Calculated properties

| Crystal | Symmetry | Theory | Result |
|---|---|---|---|
| NiVBi2O8 | Imm2 | PBE+U | a-axis length 6.791 angstrom; b 6.917 angstrom; length of lattice vector c 6.434 angstrom |
| BaPdNiAs2 | I-4m2, no. 119 | vdW-DF | electronic density of states near the Fermi level (within about 0.2 eV) 0.764 states/eV per atom |